Calculations on MgNiSi (P4/nmm) with WC (remark: without LO-TO splitting) yield a highest zone-center phonon of 360 cm⁻¹. Calculations on Co1 Cu1 Ir1 Rh1 (P3m1, No. 156) with optB88-vdW yield a magnetic moment of 0.66 μB per atom.